DFT results

| compound | space group | case | theory | computed maximum gap around the Fermi energy [eV] | computed HOMO-LUMO energy gap ΔEHL [eV] |
|---|---|---|---|---|---|
| BaTeO₄ | P2₁/c, no. 14 | sulfur substitutional on oxygen (site 2 of 4), on 1 of 32 sublattice sites | MS1 | 3.029 | 3.029 |